First-principles data

* Nb2WCN2 (space group P3m1), Cl substituting for C, 1 in 4: DFT-PBE substitution energy E_sub 4.07 eV